First-principles data

We ran DFT-PBEsol on AlZnAgSe3 (space group Cm) and found that its formation energy from the elements is -0.58 eV atom⁻¹.
When CuFr2Cl5 (space group P4/mmm) is calculated with DFT-r2SCAN, the formation energy from the elements is -1.42 eV atom⁻¹.
When NbV2CN2 (space group Imm2) is calculated with DFT-PBEsol, the formation energy from the elements is -0.84 eV atom⁻¹.
When In3MgO (space group Pm-3m) is calculated with TM, the formation energy from the elements is -0.24 eV atom⁻¹.
We ran DFT-HSE06 on W2MoSi (space group P42/mmc) (remark: doubtful: it includes the strain energy of another functional's geometry) and found that its formation energy from the elements is -0.14 eV atom⁻¹.
When InGeSbI6 (space group P312) is calculated with vdW-DF2, the formation energy from the elements is -0.89 eV atom⁻¹.
When AlAgV4C2 (space group P-6m2) is calculated with OFR2 (remark: doubtful: it includes the strain energy of another functional's geometry), the formation energy from the elements is -0.45 eV atom⁻¹.
When Pt2RhZn (space group Pmm2) is calculated with DFT-PBEsol, the formation energy from the elements is -0.20 eV atom⁻¹.
When Zn3HgS2Se2 (space group Pmm2) is calculated with BEEF-vdW, the formation energy from the elements is -0.59 eV atom⁻¹.
When Mo2NbTa3C6 (space group P3m1) is calculated with TPSS, the formation energy from the elements is -0.42 eV atom⁻¹.
We ran DFT-HSE06 on PbHg2ZnTe4 (space group P-4m2) and found that its formation energy from the elements is -0.32 eV atom⁻¹.
When AuMg5 (space group P4/mmm) is calculated with DFT (LDA), the formation energy from the elements is -0.21 eV atom⁻¹.
When ZrHfN2O (space group I4mm) is calculated with MS0, the formation energy from the elements is -2.35 eV atom⁻¹.
When Zn2CdMgO4 (space group R3m) is calculated with MACE-MPA-0 (machine-learned potential), the formation energy from the elements is -1.73 eV atom⁻¹.
We ran r2SCAN+D4 on AlSe (space group Pnnm) and found that its formation energy from the elements is -0.75 eV atom⁻¹.
We ran r2SCAN-L on TaMnCrS6 (space group Cm) (remark: doubtful: it includes the strain energy of another functional's geometry) and found that its formation energy from the elements is -0.95 eV atom⁻¹.